Calculated properties

| Formula | Symmetry | Theory | Remark | ΔH_mix from the Fm-3m end members Cu and Ru [meV atom⁻¹] |
|---|---|---|---|---|
| CuRu | #123 | PET-OMat-S (machine-learned potential) | doubtful: the cell and its end members may not have kept one structure | 336.5 |